DFT results

## reconstructed bare β-Si3N4(0001), one impact of a neutral 5 eV H atom, perpendicular incidence, aimed at a spot 0.1 Å from the uppermost Si, trajectory missing an Si 0.6 Å below the top by 0.10 Å and an N at the top by 1.66 Å, substrate temperature 0 K
PBEsol molecular dynamics results
remark: not checked against measurements; one trajectory, not a mean
H projectile depth at deepest penetration (from the topmost host atom, positive downward): -0.39 Å
maximum energy imparted to any substrate atom: 0.41 eV